{"compound": "zinc-blende BP", "space_group": "F-43m", "system": "Cu atom occupying a B lattice site, charge -2", "method": "DFT-HSE06", "remark": "from a small supercell, whose images affect the defect strongly", "d(Cu–P) for the 4 closest P atoms [angstrom]": 2.11, "radial force constant kr between Cu and each of its 4 nearest P neighbours [eV/Å²]": 10.9}